First-principles data

Crystal, Symmetry, Theory, Density of states at the Fermi level [per eV per atom]
Zr3TaPd12, P4/mmm, DFT (r2SCAN), 0.54
Sc6MgSb2, P-62m, DFT (r2SCAN), 0.74
Pd6BeSb2, P-62m, DFT (r2SCAN), 0.26
Zr2VS4, C2/m, DFT (r2SCAN), 0.35
Mg2Fe3Ge, P6_3/mmc, DFT (r2SCAN), 0.49
Cu3Ta8S24, Pm, DFT (r2SCAN), 0.14
ScZr3Ir2, Pmc2_1, DFT (r2SCAN), 0.81
DyMg, Pm-3m, DFT (r2SCAN), 1.28
La3Ni3Ru, C2/m, DFT (r2SCAN), 0.76
YAg8Al4, I4/mmm, DFT (r2SCAN), 0.31
ZrNi2Ge3, I4/mmm, DFT (r2SCAN), 0.31
RuIn4, Im-3m, DFT (r2SCAN), 0.58